Sr4NiSb3O12 (Im-3m) by r²SCAN+U → electric field gradient V$_{zz}$ at Sr -2.73 ×10²¹ V/m², η$_{Q}$(Sr) 0.00, magnitude of e²qQ/h at the Sr site 20.1 MHz, highest zero-field quadrupole resonance frequency of the Sr nuclei 3.35 MHz, electric field gradient V$_{zz}$ at Ni 0.00 ×10²¹ V/m², electric field gradient V$_{zz}$ at Sb -17.7 ×10²¹ V/m²
PtPd$_{3}$Mg$_{2}$ (No. 65) by r²SCAN → electric field gradient V$_{zz}$ at Mg 0.23 ×10²¹ V/m², η$_{Q}$(Mg) 0.82, magnitude of e²qQ/h at the Mg site 1.12 MHz, highest zero-field quadrupole resonance frequency of the Mg nuclei 0.305 MHz
trigonal Mg$_{3}$Sb$_{2}$ by r²SCAN+rVV10 → second-order elastic constant C$_{11}$ 83.3 GPa, second-order elastic constant C$_{12}$ 40.9 GPa, second-order elastic constant C$_{13}$ 22.5 GPa, second-order elastic constant C$_{33}$ 88.3 GPa, second-order elastic constant C$_{44}$ 17.7 GPa, second-order elastic constant C$_{14}$ -6.8 GPa
Ag$_{2}$PSe$_{3}$ (No. 19) by r²SCAN → Bader partial charge averaged over Ag sites 0.36 e, Bader partial charge averaged over P sites 0.40 e, Bader partial charge averaged over Se sites -0.37 e
Pu$_{2}$Te$_{4}$O$_{11}$Cl$_{2}$ (No. 2) by r²SCAN+U → Bader partial charge averaged over Pu sites 2.64 e, Bader partial charge averaged over Te sites 2.40 e, Bader partial charge averaged over Cl sites -0.70 e, Bader partial charge averaged over O sites -1.22 e
UAgAc$_{2}$S$_{6}$ (No. 146) by r²SCAN+rVV10 → E$_{f}$ -1.81 eV/atom
Am$_{3}$Ba$_{4}$NaO$_{12}$ (No. 229) by r²SCAN → electron band mass 7.90 m_e
Sr3Pt4Ge4 (Immm) by r²SCAN → imaginary dielectric function ε$_{2}$ (interband only) at 3 eV 7.1, imaginary dielectric function ε$_{2}$ (interband only) at 5 eV 5.7
ReYbO$_{3}$ (No. 62) by r²SCAN shifted to the HSE06 gap → long-wavelength refractive index 3.66, electronic dielectric constant 13.4, refractive index at 589 nm 1.63, Δn (long-wavelength limit) 0.191, optical anisotropy Δn (589 nm) 0.369, energy at which direct absorption first reaches 1 per micrometre 1.21 eV
CoLiRb$_{2}$H$_{6}$ (No. 164) by r²SCAN → E$_{f}$ -0.37 eV/atom
GaFe$_{4}$Mn (No. 2) by r²SCAN → Mn-3d N(E$_{F}$) per eV per Mn atom 0.58, Fe-3d N(E$_{F}$) per eV per Fe atom 0.54, Ga-4s N(E$_{F}$) per eV per Ga atom 0.050, Ga-4p N(E$_{F}$) per eV per Ga atom 0.24
Co$_{3}$Cu$_{4}$YO$_{12}$ (No. 204) by r²SCAN+U → E$_{f}$ -1.25 eV/atom
AuNi$_{6}$Mo (No. 123) by r²SCAN → worst-axis resistivity scaling figure of merit ρ$_{0}$ × λ 50.9 ×10⁻¹⁶ Ω m²
Ga$_{3}$Zn$_{4}$PdSr$_{2}$ (No. 115) by r²SCAN → worst-axis resistivity scaling figure of merit ρ$_{0}$ × λ 31.1 ×10⁻¹⁶ Ω m²
Ru$_{2}$Li$_{3}$NaO$_{6}$ (No. 12) by r²SCAN → electric field gradient V$_{zz}$ at Na -0.51 ×10²¹ V/m², η$_{Q}$(Na) 0.45, magnitude of e²qQ/h at the Na site 1.28 MHz, highest zero-field quadrupole resonance frequency of the Na nuclei 0.662 MHz, electric field gradient V$_{zz}$ at Ru -5.50 ×10²¹ V/m², η$_{Q}$(Ru) 0.26
Bi$_{2}$AlKCs$_{2}$ (No. 72) by HSE → calculated band gap E$_{g}$ 0.98 eV
CuAu2PS4 (P1) by r²SCAN → mean Bader atomic volume of copper 13.2 Å3, mean Bader atomic volume of gold 23.5 Å3, mean Bader atomic volume of phosphorus 11.2 Å3, mean Bader atomic volume of sulfur 23.0 Å3
NpFr$_{2}$Cl$_{6}$ (No. 164) by r²SCAN+rVV10 → electron DOS mass m$_{de}$ 15 m_e, N$_{C}$ (300 K) 1.4e+21 cm^-3, spacing of the two lowest conduction bands in the spin channel of the CBM 0.00 eV, DOS effective mass m*$_{DOS}$ (holes) 30 m_e, effective valence band density of states (300 K) 4.1e+21 cm^-3, spacing between the uppermost valence band and the next one of like spin 0.00 eV
CaP$_{2}$N$_{4}$ (No. 9) by r²SCAN → energy separation between the two highest valence bands 0.59 eV
Ba2Sn3Bi2 (C2/m) by r²SCAN+rVV10 → plasma frequency 3.73 eV, rms Fermi velocity ⟨v_F²⟩^(1/2) 6.03 ×10⁵ m/s, λ × ρ$_{0}$ 23.5 ×10⁻¹⁶ Ω m², minimum unscreened plasma frequency 1.94 eV, Drude plasma energy (maximum over directions) 5.43 eV, ρ$_{0λ}$ along the best axis 12.2 ×10⁻¹⁶ Ω m²
PbTlCsF$_{4}$ (No. 107) by r²SCAN → cell volume per atom 23.6 Å³/atom
Zn$_{3}$Au$_{4}$Ba$_{2}$Ge (No. 115) by r²SCAN → B$_{0}$ 69 GPa
intermetallic SmCuGa3 (I4mm, No. 107) by r²SCAN → Fermi-level density of states 0.25 per eV per atom
C5H3CuIN3S (P21/c) by r²SCAN+rVV10 → B$_{0}$ 15 GPa
SnNiMg$_{14}$ (No. 187) by r²SCAN → Bader partial charge averaged over Ni sites -3.70 e, Bader partial charge averaged over Sn sites -2.98 e
InTcPa (No. 12) by r²SCAN → mean Bader atomic volume of protactinium 23.1 Å3, mean Bader atomic volume of technetium 20.9 Å3, mean Bader atomic volume of indium 22.3 Å3
PaTlRb$_{2}$F$_{8}$ (No. 119) by r²SCAN → E$_{hull}$ 5 meV atom⁻¹, cohesive energy per atom 4.86 eV/atom, ρ$_{calc}$ 5.42 g/cm^3, formation energy with SOC -3.439 eV/atom
Nb$_{4}$SbS$_{8}$ (No. 194) by r²SCAN → plasma frequency 1.96 eV, rms Fermi velocity ⟨v_F²⟩^(1/2) 3.30 ×10⁵ m/s, λ × ρ$_{0}$ 43.8 ×10⁻¹⁶ Ω m², minimum unscreened plasma frequency 0.61 eV, Drude plasma energy (maximum over directions) 2.36 eV, ρ$_{0λ}$ along the best axis 30.2 ×10⁻¹⁶ Ω m²
In$_{2}$CsBr$_{3}$ (No. 26) by r²SCAN+rVV10 → hole eff. mass (a direction) 0.39 m_e, effective mass of holes in the c direction 0.75 m_e, hole effective mass along the b axis 1.9 m_e
Ga$_{3}$PdMg$_{3}$Si$_{2}$ (No. 189) by r²SCAN → shear modulus G 40.9 GPa, Young modulus 106 GPa, Poisson's ratio 0.29, ρ$_{calc}$ 4.81 g/cm^3, B 84.8 GPa, universal anisotropic index 0.00
Na2Sc2Sb2O (I4/mmm) by r²SCAN → n(Sc 3d) per atom summed over filled states 1.6, band center ε_3d − E$_{F}$ of occupied Sc states -2.71 eV, n(Sb 5s) per atom summed over filled states 1.7, band center ε_5s − E$_{F}$ of occupied Sb states -8.80 eV, n(Sb 5p) per atom summed over filled states 4.3, band center ε_5p − E$_{F}$ of occupied Sb states -1.78 eV
In$_{3}$Mg$_{2}$ (No. 166) by r²SCAN → shear modulus G 15.9 GPa, Young modulus 42.7 GPa, Poisson's ratio 0.34, ρ$_{calc}$ 5.47 g/cm^3, B 44.5 GPa, universal anisotropic index 0.68